DFT results

## Cu2ZnSnSe2S2 (C2, No. 5), 1/1 superlattice
PW91 results
formation enthalpy: -0.43 eV atom⁻¹

## HfTiN (Cmmm), 1 + 1 superlattice
PBEsol results
remark: doubtful: it includes the strain energy of another functional's geometry
formation enthalpy: -1.43 eV atom⁻¹

## CoNiGeSi (Pmm2)
optB88-vdW results
remark: doubtful: it includes the strain energy of another functional's geometry
formation enthalpy: -0.14 eV atom⁻¹

## InGaAl4P2As4 (Pmm2, No. 25), 1/1 superlattice
PBE results
formation enthalpy: -0.44 eV atom⁻¹

## Sn2Ge2SSeTe2 (Pm, No. 6), 2/2 superlattice
r2SCAN+rVV10 results
formation enthalpy: -0.22 eV atom⁻¹

## Pd2GeSi (Pmn21, No. 31)
PBE results
formation enthalpy: -0.49 eV atom⁻¹

## Ni4SbPAs2 (Pmm2), 2 + 2 superlattice
PET-OMat-S (machine-learned potential) results
formation enthalpy: -0.28 eV atom⁻¹

## iron cobalt nickel boride Fe2CoNiB4 (Pm, No. 6), 1/1 superlattice
PBEsol results
remark: doubtful: it includes the strain energy of another functional's geometry
formation enthalpy: -0.41 eV atom⁻¹

## RhSi (Pnma)
PBEsol results
formation enthalpy: -0.89 eV atom⁻¹
measured: RhSi (P213): formation enthalpy = -122.17 kJ/mol

## Pd-Ir-Co-Pt compound PdIrCo4Pt2 (P2/m, No. 10), 1/1 superlattice
SevenNet-0 (machine-learned potential) results
formation enthalpy: 0.01 eV atom⁻¹

## SrSeO3 (P21/m)
MACE-MPA-0 (machine-learned potential) results
formation enthalpy: -2.06 eV atom⁻¹
measured: SrSeO3 (phase not stated): formation enthalpy = -250.4 kcal/mol (298 K)

## Mg2AuAgCd2 (P-6m2)
MACE-MPA-0 (machine-learned potential) results
formation enthalpy: -0.21 eV atom⁻¹

## LaYCF (P3m1, No. 156), 3/3 superlattice
PBEsol results
formation enthalpy: -1.55 eV atom⁻¹

## Zn4TeSSe2 (P3m1, No. 156), 1/1 superlattice
r2SCAN results
formation enthalpy: -0.77 eV atom⁻¹

## lead tin sulfide Pb5SnS6 (C2/m, No. 12)
PBEsol results
formation enthalpy: -0.53 eV atom⁻¹

## MoGeSi (I4mm)
PET-OMAD-S (machine-learned potential) results
formation enthalpy: -0.40 eV atom⁻¹

## TaTiRu2Rh2Co2 (Pmmm, No. 47), 2/2 superlattice
PBEsol results
formation enthalpy: -0.35 eV atom⁻¹

## rhombohedral BiAlO3 (R3c)
PBE results
remark: doubtful: it includes the strain energy of another functional's geometry
formation enthalpy: -2.04 eV atom⁻¹

## Zn2STe (P-4m2, No. 115)
LAK results
remark: doubtful: it includes the strain energy of another functional's geometry
formation enthalpy: -0.76 eV atom⁻¹

## Pt-Ag compound PtAg4 (R-3m, No. 166)
PBEsol results
formation enthalpy: -0.02 eV atom⁻¹

## Pt3PdSi4 (Pm)
PET-OMat-S (machine-learned potential) results
formation enthalpy: -0.64 eV atom⁻¹

## Na2Sb2S3Se (Imm2, No. 44)
PET-OMAD-S (machine-learned potential) results
formation enthalpy: -0.65 eV atom⁻¹

## magnesium zinc cadmium telluride MgZnCd2Te4 (Pmm2, No. 25), 1/1 superlattice
rSCAN results
remark: doubtful: it includes the strain energy of another functional's geometry
formation enthalpy: -0.67 eV atom⁻¹

## PdBrCl (Cc, No. 9), 1/1 superlattice
PBE results
remark: doubtful: it includes the strain energy of another functional's geometry
formation enthalpy: -0.43 eV atom⁻¹

## MgZnPI (Pm), 1 + 1 superlattice
rVV10 results
remark: doubtful: it includes the strain energy of another functional's geometry
formation enthalpy: -0.60 eV atom⁻¹

## antiperovskite CdCNi3 (Pm-3m)
optB88-vdW results
remark: doubtful: it includes the strain energy of another functional's geometry
formation enthalpy: -0.02 eV atom⁻¹

## magnesium iodide MgI2, isolated sheet
PBE+D3(BJ) results
formation enthalpy: -1.30 eV atom⁻¹

## C15 HfV2
WC results
remark: doubtful: it includes the strain energy of another functional's geometry
formation enthalpy: 0.03 eV atom⁻¹

## MgCdO2 (Cm)
revPBE+D3(BJ) results
remark: doubtful: it includes the strain energy of another functional's geometry
formation enthalpy: -1.76 eV atom⁻¹

## MoSeTe, isolated sheet
SevenNet-l3i5+D3(BJ) (machine-learned potential) results
formation enthalpy: -0.35 eV atom⁻¹

## Bi2O2S (I4/mmm)
PBE+D3 results
remark: doubtful: it includes the strain energy of another functional's geometry
formation enthalpy: -1.00 eV atom⁻¹

## Li-Ag-Au compound Li2Ag3Au3 (P-6m2, No. 187), 1/1 superlattice
PET-MAD-S 1.6 (machine-learned potential) results
formation enthalpy: -0.25 eV atom⁻¹